Simulation summary

With PBEsol, we obtain for W$_{2}$NbC$_{3}$ (P$\bar{6}$m2) a resistivity at 300 K of 23 μΩ cm.
With PBEsol, we obtain for B2 ZrRu (Pm-3m) (at 4 GPa) a resistivity at 300 K of 6 μΩ cm.